| compound | symmetry | functional | volume [Å³ per atom] |
|---|---|---|---|
| NaPb₂Sn₂ intermetallic | No. 12 | r2SCAN+rVV10 | 28.6 |
| Ca₂Pt₂Al intermetallic | No. 15 | r2SCAN | 21.3 |